At the rev-vdW-DF2 level, MoO2(NH2)Cl adsorbed on the Mo/N-terminated (001) surface of β-Mo2N shows a N-H bond length within the adsorbate of 1.02 Å and a longest Mo-O bond length within the adsorbate of 1.86 Å.